{"compound": "a-SiO₂ (4.1 OH/nm²)", "system": "band of the symmetric C-H stretch of CH3 bonded to N (2 modes per cell) at the reacting site before the step O-H* + (O)2Hf(NEtMe)2* → (O)3Hf(NEtMe)* + HNEtMe (earlier: Hf(NEtMe)4 binds at O-H and loses NEtMe as HNEtMe, then the grafted group loses NEtMe as HNEtMe to another O-H), cell covering 1.5 square nanometres", "method": "GGA-PBEsol", "remark": "such values missed their lab check in r2SCAN+rVV10; one small patch, and a learned potential made the glass", "harmonic vibrational frequency (intensity-weighted average) [1/cm]": 2882}
{"compound": "hydroxylated (1̄11)-oriented monoclinic HfO₂ surface with 2.3 × 10¹⁴ terminal and 2.3 × 10¹⁴ bridging OH per cm²", "system": "band of the antisymmetric C-H stretch of CH2 bonded to two C (one mode per cell) at the reacting site after the step O-H* + Ru(EtCp)(dmpd) → O-Ru(EtCp)* + Hdmpd (dmpd = 2,4-dimethylpentadienyl), cell covering 1.3 square nanometres", "method": "rev-vdW-DF2", "remark": "such values missed their lab check in r2SCAN+rVV10; the product may have lower forms", "harmonic wavenumber [1/cm]": 2953}